At the r²SCAN level, Y2Bi (I4/mmm) (no spin) shows a shear modulus of 34 GPa and a Young's modulus (Y) of 85 GPa. At the r²SCAN level, BaSrSbO3N (Imm2, No. 44) shows a shear modulus of 66.1 GPa and a Young's modulus (Y) of 166 GPa.